Computed values

When BaAg5 in P6/mmm is calculated with DFT-r2SCAN, the density is 8.25 g cm⁻³, the energy above the lowest-energy combination of other phases is -10 meV atom⁻¹, the cohesive energy (E_coh) is 2.89 eV/atom and the N(E_F) is 0.55 per eV per atom.